Simulation summary

According to rev-vdW-DF2, orthorhombic CrMoRu6Al4 (No. 38) (remark: doubtful: it includes the strain energy of another functional's geometry) has an energy of mixing from CrRu3Al2 and MoRu3Al2 in the Cmmm structure of -3.756 meV/atom.